DFT (LDA) gives hexagonal Hf4AuGeC2 (No. 187) a calculated band gap of 0.0 eV.

DFT-HSE06 gives triclinic RbSnInBr5Cl (No. 1) a shear modulus (Hill average) of 3.88 GPa, a Young's modulus (Hill average) of 10.15 GPa, a Poisson's ratio (Hill average) of 0.307, a longitudinal speed of sound in a polycrystal of 1.967 km/s, a transverse speed of sound in a polycrystal of 1.038 km/s and an elastic Debye temperature of 102.2 K.